Relaxed structures from a DFT study of these cases:
- W on Ga's site with added H near the interface of amorphous SiO2 on amorphous InGaZnO4 (model 2)
- W on Ga's site near the interface of amorphous SiO2 on amorphous InGaZnO4 (model 2)

They can include metastable forms and reference structures, such as a clean host or a free molecule. Learned potentials proposed many of the starting structures, and made any amorphous part.

A periodic cell (Ga19In20O150Si35WZn20, charge +3), relaxed in r2SCAN:
245
Lattice="11 0 0 0 11 0 0 0 26.7144" pbc="T T T"
O 1.407 7.145 0.062
O 3.812 9.278 0.111
In 10.996 9.081 0.244
O 7.252 3.534 0.313
Zn 10.465 3.528 0.618
O 6.56 6.709 0.575
Zn 5.437 10.7 0.557
O 6.732 9.303 0.868
O 9.576 10.554 0.965
Zn 2.972 7.901 1.296
Ga 2.397 10.849 1.272
Zn 0.436 6.32 1.576
Zn 2.24 2.845 1.675
O 8.754 5.268 1.743
O 3.95 6.364 1.72
O 4.119 0.247 1.818
O 0.882 4.375 1.806
O 9.958 7.831 1.838
O 1.532 9.294 1.791
O 1.402 1.148 2.228
O 9.641 2.72 2.245
Zn 10.396 0.889 2.306
In 8.29 9.502 2.345
In 7.686 3.537 2.463
In 5.8 6.626 2.538
O 3.394 3.46 3.013
Ga 9.068 6.601 2.982
O 1.487 6.95 3.089
O 7.576 7.711 3.343
O 6.59 2.077 3.408
In 2.946 5.452 3.357
O 6.529 4.942 3.51
Ga 4.621 10.427 3.455
O 9.021 0.036 3.562
O 3.606 8.891 3.622
In 0.014 3.839 3.675
Ga 1.673 8.729 3.656
O 6.463 10.269 3.681
Zn 4.807 2.585 3.978
O 10.08 5.631 4.179
Zn 1.984 1.111 4.313
O 4.559 6.439 4.423
O 3.926 0.783 4.498
Ga 7.382 0.815 4.512
O 0.351 2.114 4.648
O 1.093 10.258 4.563
Zn 10.292 0.471 5.02
Zn 6.834 8.669 5.039
O 1.697 4.768 5.099
Ga 5.852 5.217 5.262
Ga 3.789 7.874 5.45
O 1.863 7.973 5.528
O 8.729 1.548 5.657
O 4.628 3.775 5.651
O 10.071 8.118 5.71
In 0.33 6.348 5.876
O 5.104 9.147 5.928
O 6.731 6.812 6.087
O 8.123 9.774 6.066
O 6.262 1.073 6.214
Ga 2.826 3.751 6.231
O 7.22 4.258 6.274
Ga 1.228 9.599 6.427
In 4.357 0.23 6.534
O 2.539 1.905 6.468
In 9.211 3.254 6.698
O 0.032 0.065 6.792
O 9.681 5.288 6.931
O 4.067 6.808 6.993
Ga 7.925 5.843 7.144
Zn 6.163 2.867 7.186
W 9.335 8.937 7.205
Zn 7.877 0.587 7.342
O 2.806 9.988 7.263
Ga 0.979 1.508 7.477
Zn 5.667 7.808 7.468
O 0 3.043 7.737
O 1.234 6.327 7.853
O 0.122 8.822 7.93
O 2.769 4.232 8.021
O 8.498 7.596 7.984
O 8.045 2.348 8.252
Ga 3.065 6.132 8.336
O 8.753 10.245 8.491
O 4.534 0.65 8.621
Zn 0.438 4.666 8.71
Zn 3.356 2.519 8.863
O 5.434 3.177 8.931
O 7.295 5.468 8.899
O 5.536 8.816 9.015
O 1.738 1.276 9.136
In 3.612 9.743 9.176
Ga 0.638 7.621 9.316
O 2.542 7.739 9.633
O 4.332 5.933 9.74
O 10.504 6.182 9.701
Ga 5.753 4.755 9.806
Ga 8.611 2.475 9.99
Ga 8.748 5.773 10.032
O 10.002 1.306 10.151
Zn 9.705 10.415 10.19
In 5.34 1.398 10.423
Ga 0.711 1.873 10.526
In 6.78 8.779 10.622
O 0 8.945 10.646
O 9.1 4.092 10.722
O 3.714 2.619 10.814
O 1.007 3.717 10.789
O 3.295 10.462 11.054
O 7.295 1.909 11.172
Ga 3.713 7.034 11.193
O 8.054 7.057 11.158
O 5.85 10.582 11.407
O 6.128 4.726 11.604
O 8.461 9.704 11.572
Ga 2.699 3.826 11.652
In 1.467 9.954 11.82
O 5.364 7.805 11.929
Zn 10.56 4.534 12.02
O 0.878 0.99 12.122
O 3.05 5.576 12.191
In 9.679 8.036 12.316
O 2.759 8.175 12.391
Zn 7.024 3.334 12.625
O 10.825 6.329 12.573
In 7.369 0.258 12.678
In 6.797 6.297 12.826
In 4.296 9.664 12.835
Zn 1.435 6.997 13.239
O 2.543 3.349 13.415
O 0.325 8.964 13.464
O 6.128 1.934 13.588
O 8.083 4.662 13.63
O 10.361 3.408 13.688
O 8.23 7.512 13.84
O 8.956 0.582 13.857
In 0.947 2.002 13.925
O 2.432 10.455 13.852
O 5.647 10.532 14.168
In 3.452 4.997 14.259
O 5.286 6.127 14.366
Si 1.157 9.819 14.601
Si 9.186 4.016 14.664
Si 5.574 1.036 14.83
O 0.163 0.036 15.049
O 2.146 6.447 15.056
Si 9.515 10.899 15.181
O 4.091 1.473 15.292
Si 8.183 8.027 15.385
O 9.029 9.384 15.364
O 8.343 2.915 15.489
O 4.036 8.15 15.558
Si 5.315 7.155 15.662
O 6.595 8.103 15.714
O 1.603 2.45 15.763
O 9.859 4.961 15.813
O 1.489 8.89 15.862
O 6.561 1.118 16.112
Si 2.544 7.688 16.05
Si 3.119 2.388 16.192
O 3.849 3.95 16.158
O 9.147 0.657 16.543
Si 7.98 1.763 16.553
O 8.8 7.143 16.558
O 5.146 6.153 16.92
Si 9.364 5.758 17.145
Si 4.659 4.697 17.422
O 2.607 7.357 17.607
O 3.144 1.952 17.729
O 5.896 3.786 17.83
O 8.201 4.969 17.936
O 7.976 2.319 18.057
O 10.498 6.11 18.236
O 0.719 0.791 18.453
Si 7.364 3.727 18.521
O 3.652 4.836 18.65
Si 2.001 1.759 18.848
Si 2.564 7.888 19.136
O 1.404 3.178 19.334
O 2.952 9.447 19.286
O 9.811 9.782 19.335
Si 10.837 0.038 19.602
O 1.101 7.567 19.702
Si 10.861 6.546 19.758
O 2.869 1.035 20.019
O 3.6 7.06 20.037
O 7.301 3.726 20.124
Si 3.825 5.477 20.136
O 9.949 1.137 20.428
Si 2.549 10.512 20.448
O 9.729 7.424 20.538
O 0.207 5.185 20.588
O 5.327 5.349 20.639
O 0.956 10.429 20.62
Si 1.32 4.01 20.714
Si 9.318 8.983 20.7
O 2.747 4.71 21.063
O 7.741 9.008 21.126
Si 6.506 4.496 21.293
Si 9.409 0.602 21.861
O 1.031 2.912 21.877
O 9.853 9.995 21.933
O 3.241 10.203 21.852
O 7.793 0.524 22.032
O 7.52 5.523 21.994
O 5.798 3.438 22.284
Si 7.308 9.989 22.363
O 5.726 9.845 22.472
Si 4.375 10.582 22.903
O 4.657 1.161 23.019
O 10.014 1.579 23.003
Si 0.448 2.302 23.228
Si 8.314 5.871 23.337
O 9.69 4.994 23.37
O 8.911 7.389 23.402
Si 5.156 2.612 23.474
O 7.925 9.71 23.876
O 1.288 1.209 24.118
O 3.827 3.304 24.165
O 0.48 3.489 24.334
O 3.895 10.009 24.343
O 0.965 6.048 24.423
Si 10.796 4.927 24.517
Si 8.936 8.59 24.477
O 6.3 2.546 24.637
O 7.389 5.526 24.597
O 3.202 7.445 24.927
O 10.34 9.124 25.032
O 5.668 8.329 25.309
Si 4.093 8.746 25.309
Si 2.122 6.387 25.496
Si 1.048 1.324 25.718
Si 3.396 3.48 25.7
O 8.235 7.969 25.863
O 2.845 4.98 25.962
O 10.146 4.959 26.03
Si 6.226 2.55 26.243
O 10.555 1.795 26.265
O 2.195 2.456 26.31
O 1.435 10.904 26.398
Zn 8.769 0.84 26.515
In 8.087 5.454 26.469
Si 6.741 8.097 26.478
O 4.674 2.98 26.624
O 6.772 1.051 26.693

A periodic cell (Ga19HIn20O150Si35WZn20, charge +4), relaxed in r2SCAN:
246
Lattice="11 0 0 0 11 0 0 0 26.7144" pbc="T T T"
O 1.424 7.146 0.049
O 3.821 9.281 0.085
In 0.01 9.077 0.231
O 7.255 3.507 0.295
Zn 5.418 10.68 0.504
Zn 10.463 3.53 0.612
O 6.58 6.692 0.572
O 6.706 9.277 0.875
O 9.571 10.548 0.954
Zn 2.995 7.897 1.248
Ga 2.403 10.854 1.271
Zn 0.475 6.321 1.568
Zn 2.25 2.847 1.658
O 8.759 5.233 1.708
O 3.967 6.372 1.723
O 4.131 0.24 1.808
O 0.889 4.372 1.805
O 9.986 7.823 1.838
O 1.56 9.286 1.79
O 1.407 1.149 2.238
Zn 10.396 0.883 2.267
O 9.652 2.715 2.258
In 8.274 9.509 2.31
In 7.684 3.519 2.434
In 5.823 6.624 2.529
Ga 9.075 6.562 2.918
O 3.399 3.454 3.01
O 1.506 6.943 3.1
In 2.966 5.448 3.347
O 6.595 2.071 3.402
O 7.625 7.714 3.352
Ga 4.638 10.436 3.439
O 6.564 4.946 3.507
O 9.033 0.019 3.566
Ga 1.732 8.722 3.642
O 3.65 8.888 3.639
In 0.016 3.832 3.665
O 6.479 10.26 3.701
Zn 4.811 2.577 3.966
O 10.103 5.654 4.166
Zn 1.992 1.114 4.296
O 4.59 6.43 4.423
O 3.938 0.781 4.494
Ga 7.396 0.82 4.5
O 1.116 10.246 4.563
O 0.36 2.122 4.675
H 9.729 8.37 4.885
Zn 10.298 0.497 5.01
Zn 6.817 8.671 5.045
O 1.723 4.746 5.093
Ga 5.875 5.222 5.254
O 1.91 7.946 5.527
Ga 3.824 7.86 5.457
O 8.725 1.555 5.674
O 4.652 3.755 5.66
O 10.227 8.208 5.693
In 0.395 6.304 5.887
O 5.115 9.149 5.966
O 8.236 9.712 6.028
O 6.76 6.851 6.094
O 6.26 1.068 6.213
Ga 2.835 3.718 6.229
O 7.227 4.289 6.285
Ga 1.243 9.571 6.392
In 4.344 0.225 6.534
O 2.52 1.871 6.456
In 9.216 3.298 6.69
O 10.963 0.002 6.812
O 9.687 5.345 6.907
O 4.101 6.78 6.995
Zn 6.109 2.915 7.163
Ga 7.94 5.885 7.15
O 2.783 9.997 7.274
Zn 7.83 0.709 7.36
W 9.341 9.139 7.368
Ga 0.949 1.485 7.465
Zn 5.671 7.803 7.502
O 0.012 3.054 7.699
O 1.259 6.29 7.867
O 0.127 8.748 7.88
O 2.797 4.202 8.015
O 8.545 7.712 7.99
O 8.058 2.422 8.262
Ga 3.088 6.107 8.334
O 4.532 0.659 8.621
O 8.696 10.354 8.575
Zn 0.477 4.63 8.767
Zn 3.355 2.486 8.857
O 5.452 3.182 8.941
O 7.303 5.535 8.896
O 5.552 8.838 9.029
O 1.718 1.256 9.118
In 3.612 9.745 9.183
Ga 0.649 7.6 9.335
O 2.543 7.741 9.633
O 4.34 5.938 9.743
O 10.498 6.181 9.679
Ga 5.768 4.766 9.804
Ga 8.6 2.5 10.01
O 10.005 1.336 10.121
Ga 8.752 5.788 10.054
In 5.335 1.397 10.444
Zn 9.71 10.484 10.359
Ga 0.724 1.873 10.523
O 10.988 8.963 10.624
O 9.104 4.108 10.733
In 6.76 8.774 10.667
O 3.691 2.599 10.804
O 1.009 3.724 10.756
O 3.298 10.464 11.06
O 7.295 1.901 11.181
Ga 3.712 7.031 11.205
O 8.051 7.067 11.174
O 5.844 10.582 11.428
Ga 2.703 3.829 11.644
O 6.144 4.723 11.595
O 8.449 9.702 11.618
In 1.472 9.943 11.819
Zn 10.559 4.527 12.042
O 5.354 7.797 11.953
O 0.849 0.977 12.111
O 3.056 5.571 12.192
In 9.672 8.026 12.349
O 2.751 8.175 12.391
O 10.844 6.333 12.536
Zn 7.015 3.328 12.642
In 7.341 0.26 12.724
In 6.792 6.281 12.847
In 4.282 9.66 12.865
Zn 1.437 6.992 13.254
O 2.521 3.343 13.397
O 0.32 8.963 13.456
O 6.097 1.938 13.592
O 8.085 4.653 13.623
O 10.363 3.41 13.691
O 8.964 0.605 13.846
O 2.418 10.459 13.848
In 0.938 1.989 13.926
O 8.234 7.482 13.855
O 5.639 10.538 14.184
In 3.436 4.977 14.272
O 5.277 6.106 14.369
Si 1.147 9.818 14.603
Si 9.184 4.015 14.67
Si 5.552 1.045 14.847
O 0.153 0.034 15.047
O 2.137 6.439 15.055
Si 9.503 10.908 15.174
O 4.065 1.469 15.297
O 9.001 9.395 15.322
Si 8.18 8.024 15.393
O 8.342 2.909 15.483
O 4.03 8.141 15.539
Si 5.306 7.14 15.663
O 6.59 8.084 15.711
O 1.589 2.459 15.758
O 9.845 4.974 15.808
O 1.483 8.882 15.854
Si 2.541 7.683 16.05
O 6.547 1.135 16.119
Si 3.099 2.387 16.204
O 3.836 3.944 16.163
O 9.128 0.651 16.541
Si 7.972 1.768 16.559
O 8.826 7.171 16.571
O 5.131 6.146 16.921
Si 9.355 5.765 17.149
Si 4.646 4.692 17.432
O 2.611 7.357 17.604
O 3.126 1.948 17.735
O 5.88 3.776 17.836
O 8.166 4.986 17.907
O 7.979 2.334 18.057
O 10.486 6.084 18.249
O 0.706 0.791 18.455
Si 7.355 3.737 18.517
O 3.635 4.836 18.654
Si 1.985 1.758 18.858
Si 2.556 7.888 19.134
O 1.392 3.179 19.34
O 2.944 9.447 19.28
O 9.797 9.781 19.336
Si 10.827 0.034 19.604
O 1.087 7.569 19.684
Si 10.855 6.542 19.764
O 2.854 1.033 20.026
O 3.582 7.058 20.044
O 7.306 3.741 20.119
Si 3.816 5.477 20.14
O 9.945 1.136 20.434
Si 2.538 10.507 20.445
O 9.723 7.42 20.543
O 0.211 5.19 20.605
O 5.323 5.355 20.629
O 0.946 10.419 20.618
Si 1.318 4.01 20.721
Si 9.312 8.979 20.701
O 2.748 4.701 21.073
O 7.736 9.002 21.128
Si 6.506 4.511 21.284
O 3.232 10.193 21.848
Si 9.403 0.598 21.863
O 1.026 2.908 21.882
O 9.844 9.991 21.937
O 7.787 0.523 22.034
O 7.521 5.544 21.978
O 5.804 3.453 22.279
Si 7.303 9.988 22.359
O 5.721 9.842 22.466
Si 4.372 10.585 22.884
O 4.652 1.165 22.992
O 10.008 1.57 23.012
Si 0.442 2.293 23.226
Si 8.315 5.882 23.321
O 9.681 4.989 23.37
O 8.926 7.394 23.405
Si 5.155 2.611 23.453
O 7.915 9.712 23.88
O 1.286 1.202 24.12
O 3.827 3.299 24.155
O 0.472 3.479 24.339
O 3.906 10.015 24.334
O 0.966 6.04 24.415
Si 10.794 4.92 24.507
Si 8.938 8.599 24.472
O 6.297 2.533 24.621
O 7.372 5.543 24.574
O 3.207 7.441 24.909
O 10.336 9.149 25.031
O 5.672 8.312 25.3
Si 4.101 8.741 25.281
Si 2.13 6.379 25.476
Si 1.046 1.323 25.715
Si 3.399 3.474 25.688
O 8.245 7.977 25.866
O 2.851 4.976 25.958
O 10.148 4.958 26.025
Si 6.222 2.527 26.223
O 10.553 1.786 26.276
O 2.195 2.453 26.311
In 8.083 5.425 26.431
O 1.431 10.904 26.407
Zn 8.769 0.813 26.459
Si 6.746 8.081 26.468
O 4.674 2.965 26.616
O 6.768 1.026 26.672

A periodic cell (Ga19HIn20O150Si35WZn20, charge +4), relaxed in r2SCAN:
246
Lattice="11 0 0 0 11 0 0 0 26.7144" pbc="T T T"
O 1.403 7.148 0.043
O 3.8 9.284 0.099
In 10.995 9.091 0.228
O 7.258 3.531 0.312
Zn 5.431 10.701 0.519
Zn 10.464 3.518 0.621
O 6.575 6.699 0.574
O 6.705 9.288 0.869
O 9.56 10.574 0.98
Ga 2.414 10.841 1.24
Zn 2.973 7.88 1.25
Zn 2.247 2.857 1.642
Zn 0.445 6.32 1.555
O 8.776 5.261 1.742
O 3.952 6.356 1.722
O 4.129 0.249 1.807
O 0.881 4.376 1.798
O 9.954 7.844 1.827
O 1.542 9.293 1.771
O 1.416 1.148 2.208
Zn 10.411 0.87 2.277
O 9.656 2.701 2.284
In 8.276 9.49 2.307
In 7.699 3.544 2.45
In 5.808 6.612 2.523
O 3.366 3.449 3.029
Ga 9.082 6.606 2.967
O 1.497 6.953 3.074
O 7.58 7.707 3.346
O 6.59 2.086 3.38
In 2.955 5.456 3.361
Ga 4.638 10.438 3.437
O 6.536 4.938 3.513
Ga 1.706 8.734 3.617
O 3.635 8.896 3.631
In 0.025 3.864 3.669
O 6.48 10.278 3.687
O 9.053 10.927 3.653
Zn 4.815 2.611 3.967
Zn 2.046 1.147 4.229
O 10.106 5.669 4.183
O 4.586 6.447 4.425
O 3.965 0.797 4.495
Ga 7.36 0.857 4.508
O 1.161 10.292 4.519
O 0.443 2.166 4.665
Zn 10.377 0.584 4.999
Zn 6.774 8.613 5.023
O 1.721 4.784 5.11
H 8.731 9.918 5.097
Ga 5.867 5.226 5.267
Ga 3.807 7.878 5.448
O 1.88 7.979 5.51
O 8.755 1.58 5.625
O 4.64 3.778 5.661
O 10.171 8.239 5.729
In 0.362 6.35 5.889
O 8.221 9.769 5.93
O 5.118 9.151 5.95
O 6.751 6.838 6.123
O 6.285 1.088 6.208
Ga 2.831 3.744 6.242
O 7.232 4.282 6.278
Ga 1.299 9.628 6.337
In 4.367 0.25 6.539
O 2.569 1.893 6.501
In 9.227 3.286 6.698
O 0.034 0.007 6.777
O 9.697 5.314 6.909
O 4.065 6.802 6.989
Zn 6.152 2.906 7.189
Ga 7.949 5.86 7.16
Zn 7.88 0.661 7.33
W 9.533 8.956 7.308
O 2.823 9.992 7.26
Ga 0.99 1.481 7.481
Zn 5.65 7.797 7.503
O 0.023 3.029 7.705
O 1.242 6.327 7.874
O 2.763 4.226 8.035
O 8.633 7.621 7.992
O 0.209 8.818 8.041
O 8.054 2.394 8.246
Ga 3.075 6.129 8.346
O 8.726 10.279 8.384
O 4.545 0.651 8.627
Zn 0.501 4.622 8.742
Zn 3.36 2.501 8.861
O 5.438 3.183 8.937
O 7.312 5.504 8.903
O 5.534 8.828 9.029
O 1.735 1.241 9.139
In 3.605 9.755 9.192
Ga 0.665 7.561 9.422
O 4.352 5.945 9.738
O 10.512 6.135 9.709
O 2.552 7.722 9.668
Ga 5.763 4.761 9.809
Ga 8.605 2.467 9.997
O 9.998 1.282 10.082
Ga 8.754 5.755 10.07
Zn 9.667 10.412 10.214
In 5.333 1.39 10.451
Ga 0.702 1.847 10.524
O 9.1 4.07 10.742
In 6.745 8.755 10.662
O 10.97 8.931 10.67
O 3.699 2.6 10.809
O 1.002 3.696 10.764
O 3.273 10.453 11.069
O 7.295 1.884 11.171
Ga 3.71 7.021 11.22
O 8.049 7.048 11.174
O 5.825 10.568 11.429
O 6.146 4.712 11.599
O 8.438 9.7 11.561
Ga 2.692 3.81 11.652
In 1.448 9.944 11.842
Zn 10.566 4.519 12.04
O 5.35 7.786 11.959
O 0.83 0.974 12.123
O 3.054 5.555 12.191
In 9.661 8.029 12.346
O 2.744 8.165 12.411
O 10.835 6.328 12.545
Zn 7.028 3.318 12.635
In 7.342 0.243 12.705
In 6.788 6.273 12.851
In 4.269 9.653 12.872
Zn 1.416 7 13.279
O 2.514 3.337 13.408
O 0.309 8.952 13.483
O 6.104 1.926 13.58
O 8.083 4.652 13.628
O 10.357 3.401 13.692
O 8.95 0.578 13.848
O 8.219 7.5 13.849
In 0.931 1.984 13.936
O 2.404 10.459 13.86
O 5.632 10.532 14.183
In 3.426 4.979 14.275
O 5.268 6.106 14.372
Si 1.137 9.815 14.621
Si 9.182 4.011 14.672
Si 5.552 1.042 14.838
O 0.142 0.034 15.059
O 2.129 6.438 15.072
Si 9.493 10.899 15.184
O 4.066 1.474 15.288
O 9.003 9.386 15.349
Si 8.169 8.023 15.395
O 8.337 2.908 15.488
O 4.022 8.142 15.545
Si 5.299 7.141 15.665
O 6.58 8.088 15.713
O 1.587 2.454 15.767
O 9.852 4.965 15.81
O 1.48 8.885 15.875
O 6.54 1.134 16.115
Si 2.537 7.684 16.064
Si 3.101 2.384 16.203
O 3.834 3.944 16.167
O 9.119 0.65 16.546
Si 7.963 1.767 16.561
O 8.806 7.151 16.563
O 5.127 6.147 16.924
Si 9.357 5.758 17.147
Si 4.642 4.694 17.435
O 2.614 7.363 17.619
O 3.128 1.942 17.735
O 5.878 3.784 17.846
O 8.178 4.974 17.914
O 7.965 2.326 18.062
O 10.488 6.097 18.242
O 0.701 0.791 18.454
Si 7.354 3.735 18.523
O 3.63 4.839 18.656
Si 1.982 1.758 18.855
Si 2.554 7.892 19.15
O 1.387 3.18 19.332
O 2.945 9.449 19.304
O 9.79 9.782 19.334
Si 10.818 0.036 19.601
O 1.081 7.576 19.693
Si 10.85 6.547 19.761
O 2.845 1.039 20.03
O 7.312 3.748 20.126
Si 3.809 5.474 20.145
O 3.575 7.056 20.06
O 9.932 1.136 20.43
O 9.713 7.421 20.538
Si 2.527 10.516 20.458
O 0.203 5.192 20.597
O 5.316 5.35 20.633
O 0.934 10.425 20.621
Si 1.308 4.01 20.713
Si 9.301 8.979 20.696
O 2.74 4.696 21.073
O 7.723 9.001 21.12
Si 6.505 4.514 21.289
Si 9.388 0.598 21.859
O 1.009 2.91 21.874
O 9.829 9.99 21.935
O 3.208 10.219 21.872
O 7.772 0.522 22.027
O 7.508 5.553 21.994
O 5.81 3.45 22.282
Si 7.284 9.987 22.348
O 5.701 9.841 22.452
Si 4.365 10.594 22.895
O 4.665 1.168 23.016
O 9.993 1.57 23.009
Si 0.427 2.295 23.219
Si 8.307 5.888 23.334
O 9.668 4.987 23.378
O 8.928 7.397 23.411
Si 5.164 2.62 23.463
O 7.889 9.708 23.87
O 1.277 1.205 24.109
O 3.832 3.311 24.156
O 0.462 3.477 24.336
O 3.903 10.028 24.349
O 0.953 6.041 24.41
Si 10.785 4.918 24.51
Si 8.921 8.61 24.469
O 6.304 2.558 24.634
O 7.376 5.555 24.597
O 3.188 7.454 24.911
O 10.309 9.183 25.035
O 5.653 8.313 25.31
Si 4.084 8.75 25.293
Si 2.115 6.385 25.471
Si 1.044 1.329 25.705
Si 3.399 3.486 25.686
O 8.233 7.986 25.864
O 2.841 4.984 25.953
O 10.151 4.955 26.036
Si 6.225 2.553 26.236
O 10.552 1.79 26.276
O 2.196 2.458 26.3
O 1.425 10.906 26.388
Zn 8.766 0.832 26.469
In 8.097 5.447 26.454
Si 6.735 8.087 26.468
O 4.673 2.987 26.622
O 6.771 1.05 26.681

A periodic cell (Ga19In20O150Si35WZn20, charge +3), relaxed in HSE06:
245
Lattice="11 0 0 0 11 0 0 0 26.7144" pbc="T T T"
O 1.451 7.142 0.047
O 3.849 9.264 0.052
In 10.987 9.09 0.249
O 7.231 3.529 0.303
Zn 5.406 10.677 0.508
Zn 10.453 3.538 0.606
O 6.558 6.716 0.56
O 6.736 9.305 0.84
O 9.568 10.556 0.97
Zn 3 7.93 1.249
Ga 2.364 10.886 1.293
Zn 0.485 6.346 1.576
Zn 2.235 2.88 1.681
O 8.706 5.28 1.726
O 3.967 6.407 1.745
O 4.105 0.218 1.803
O 0.863 4.386 1.796
O 9.987 7.817 1.802
O 1.546 9.299 1.779
O 1.393 1.183 2.23
O 9.617 2.751 2.236
Zn 10.378 0.925 2.316
In 8.261 9.537 2.335
In 7.666 3.548 2.446
In 5.823 6.624 2.527
Ga 9.071 6.616 2.936
O 3.409 3.507 2.995
O 1.499 6.964 3.118
O 7.587 7.735 3.314
O 6.589 2.101 3.413
In 2.973 5.486 3.366
O 6.537 4.959 3.513
Ga 4.616 10.451 3.45
O 9.007 0.049 3.556
O 3.619 8.914 3.638
In 0.001 3.865 3.655
Ga 1.703 8.752 3.652
O 6.456 10.286 3.678
Zn 4.796 2.603 3.979
O 10.086 5.66 4.146
Zn 1.967 1.135 4.356
O 4.576 6.46 4.43
O 3.927 0.796 4.505
Ga 7.372 0.829 4.505
O 0.309 2.136 4.599
O 1.099 10.273 4.559
Zn 10.282 0.481 5.03
Zn 6.836 8.677 5.038
O 1.703 4.787 5.08
Ga 5.863 5.233 5.262
Ga 3.801 7.89 5.456
O 1.882 8.008 5.525
O 4.634 3.8 5.645
O 8.71 1.543 5.66
O 10.103 8.144 5.717
In 0.357 6.391 5.804
O 5.115 9.156 5.942
O 6.737 6.809 6.097
O 8.141 9.768 6.062
O 6.252 1.081 6.216
Ga 2.832 3.78 6.221
O 7.223 4.265 6.287
O 2.507 1.941 6.43
Ga 1.238 9.624 6.429
In 4.363 0.232 6.539
In 9.171 3.24 6.693
O 0.064 0.098 6.788
O 9.687 5.276 6.903
O 4.052 6.836 7.006
Zn 6.147 2.877 7.191
Ga 7.933 5.844 7.157
W 9.344 8.941 7.2
Zn 7.865 0.584 7.342
O 2.812 10.011 7.276
Ga 0.985 1.547 7.487
Zn 5.661 7.81 7.477
O 10.956 3.049 7.717
O 1.213 6.366 7.796
O 0.117 8.857 7.937
O 2.781 4.268 7.995
O 8.511 7.603 7.957
O 8.04 2.342 8.266
Ga 3.039 6.152 8.339
Zn 0.241 4.782 8.494
O 8.772 10.248 8.471
O 4.545 0.643 8.623
Zn 3.339 2.603 8.916
O 5.428 3.196 8.937
O 7.295 5.487 8.911
O 5.534 8.806 9.038
O 1.74 1.362 9.147
In 3.627 9.741 9.176
Ga 0.622 7.641 9.315
O 2.516 7.713 9.626
O 4.32 5.937 9.75
O 10.461 6.211 9.653
Ga 5.746 4.771 9.818
Ga 8.616 2.474 10.002
Ga 8.728 5.778 10.072
O 10.004 1.306 10.18
Zn 9.686 10.413 10.194
In 5.349 1.401 10.403
Ga 0.707 1.875 10.569
O 9.103 4.095 10.723
In 6.747 8.771 10.658
O 10.988 8.948 10.661
O 3.759 2.637 10.849
O 1.018 3.667 10.948
O 3.263 10.422 11.045
O 7.288 1.905 11.173
Ga 3.7 7.01 11.212
O 8.035 7.06 11.19
O 5.828 10.59 11.406
O 6.155 4.743 11.609
O 8.433 9.696 11.568
Ga 2.715 3.793 11.725
In 1.451 9.934 11.838
O 5.346 7.8 11.951
Zn 10.56 4.522 12.05
O 0.882 0.963 12.154
O 3.074 5.553 12.23
In 9.657 8.044 12.335
O 2.742 8.158 12.386
O 10.803 6.341 12.548
Zn 7.005 3.329 12.637
In 7.345 0.252 12.679
In 4.272 9.658 12.824
In 6.795 6.293 12.858
Zn 1.409 6.994 13.252
O 2.589 3.334 13.489
O 0.316 8.946 13.479
O 6.144 1.911 13.606
O 10.349 3.381 13.717
O 8.073 4.641 13.667
O 8.913 0.493 13.886
In 0.955 2.007 13.938
O 8.216 7.518 13.864
O 2.425 10.422 13.857
O 5.615 10.521 14.154
In 3.46 5.012 14.293
O 5.294 6.132 14.396
Si 1.148 9.806 14.611
Si 9.175 3.984 14.692
Si 5.572 1.012 14.836
O 0.151 0.018 15.053
O 2.143 6.452 15.058
Si 9.509 10.853 15.209
O 4.103 1.473 15.305
Si 8.178 8.004 15.418
O 9.065 9.331 15.434
O 8.338 2.881 15.516
O 4.034 8.14 15.585
Si 5.317 7.157 15.692
O 6.592 8.109 15.744
O 1.609 2.41 15.78
O 9.86 4.923 15.835
O 1.488 8.883 15.874
O 6.561 1.068 16.115
Si 2.54 7.684 16.06
Si 3.126 2.385 16.197
O 3.846 3.952 16.176
O 9.142 0.625 16.561
Si 7.969 1.721 16.567
O 8.755 7.076 16.573
O 5.147 6.147 16.939
Si 9.369 5.719 17.164
Si 4.669 4.689 17.434
O 2.595 7.334 17.61
O 3.162 1.96 17.735
O 5.915 3.783 17.812
O 8.244 4.909 17.98
O 7.947 2.269 18.074
O 10.509 6.111 18.232
O 0.743 0.793 18.451
Si 7.364 3.687 18.532
O 3.682 4.823 18.674
Si 2.022 1.758 18.85
Si 2.571 7.877 19.132
O 1.426 3.17 19.35
O 2.954 9.436 19.261
O 9.838 9.782 19.315
Si 10.86 0.035 19.591
O 1.118 7.548 19.711
Si 10.871 6.539 19.753
O 2.892 1.022 20.007
O 3.618 7.063 20.03
O 7.269 3.693 20.13
Si 3.836 5.482 20.151
O 9.969 1.133 20.409
Si 2.567 10.501 20.424
O 9.743 7.427 20.521
O 0.208 5.176 20.578
O 0.977 10.427 20.609
Si 1.329 4.014 20.718
O 5.329 5.359 20.674
Si 9.338 8.985 20.673
O 2.745 4.73 21.069
O 7.763 9.012 21.093
Si 6.503 4.484 21.3
Si 9.426 0.599 21.837
O 3.274 10.182 21.815
O 1.044 2.925 21.889
O 9.868 9.995 21.906
O 7.814 0.52 22.009
O 7.538 5.499 21.984
O 5.793 3.43 22.287
Si 7.338 9.985 22.337
O 5.758 9.842 22.442
Si 4.401 10.564 22.867
O 4.669 1.142 23.007
O 10.025 1.574 22.98
Si 0.448 2.303 23.225
Si 8.323 5.865 23.325
O 9.7 4.997 23.36
O 8.915 7.382 23.392
Si 5.154 2.593 23.466
O 7.953 9.706 23.849
O 1.281 1.211 24.121
O 3.822 3.275 24.154
O 0.46 3.479 24.34
O 3.916 9.974 24.294
O 0.971 6.029 24.43
Si 10.79 4.923 24.516
Si 8.946 8.58 24.465
O 6.295 2.536 24.629
O 7.396 5.523 24.579
O 3.223 7.419 24.89
O 10.342 9.107 25.04
O 5.691 8.307 25.27
Si 4.118 8.717 25.26
Si 2.143 6.375 25.48
Si 1.043 1.337 25.717
Si 3.398 3.468 25.685
O 8.238 7.966 25.846
O 2.872 4.973 25.945
O 10.122 4.959 26.016
Si 6.218 2.537 26.231
O 10.55 1.794 26.264
O 2.189 2.466 26.304
O 1.433 10.922 26.405
Zn 8.765 0.823 26.491
In 8.064 5.442 26.451
Si 6.747 8.096 26.457
O 4.668 2.962 26.608
O 6.762 1.044 26.678
